Calculated properties

compound & symmetry & case & functional & remark & result \\
\hline
BaLi$_2$Te$_2$ & I4/mmm, no. 139 & - & r2SCANh & - & calculated E$_g$^dir 2.168 eV \\
BaAs$_3$ & C2/m, no. 12 & -0.8% biaxial strain in the (001) plane & GGA-PBEsol & - & lowest optical-branch frequency at the BZ center (negative for an imaginary mode) 41.06 cm^-1 \\
zinc-blende HgSe & - & +1% biaxial strain in the (110) plane & PBEsol+D3 & - & strain energy per atom 0.970 meV atom⁻¹; average in-plane stress (tensile positive) 0.678 GPa \\
Nb$_2$V$_3$Fe & R-3m, no. 166 & +1.5% biaxial strain in the (0001) plane & r²SCAN & - & volume per atom 14.7 Å³ per atom \\
LiBiO2 & C2/c & - & revM06 & - & calculated bandgap 4.31 eV \\
MoPd & Pmma, no. 51 & - & GGA-PBEsol & - & volume per atom 14.7 Å³ per atom \\
β-NiAl & - & - & LDA & - & average DOS within approximately ±0.2 eV of the Fermi level 0.397 states/eV per atom; average v$_F$ 7.220 10⁵ m/s \\
CsTaTeO$_6$ & P312, no. 149 & - & GGA-PBEsol & without LO-TO splitting & top zone-centre optical mode 718 cm^-1 \\
HfZrSe2Te2 & P3m1 & - & rVV10 & - & bulk modulus K 31 GPa \\
ordered Zr$_{0.5}$Ti$_{0.5}$Si & P2$_1$/m, no. 11 & - & LDA & - & average DOS within approximately ±0.2 eV of the Fermi level 0.314 states/eV per atom \\
Al$_2$InB$_2$As$_5$ & Cm, no. 8 & - & r2SCANh & - & E$_{mix}$ (ref. Al$_3$B$_2$As$_5$ and In$_3$B$_2$As$_5$, both Imm2) 6.652 meV atom⁻¹ \\
CdSnSiO$_5$ & C2/c, no. 15 & -2.4% uniaxial strain along [001], other dimensions held & r2SCAN+SOC & - & calculated E$_g$^dir 3.286 eV \\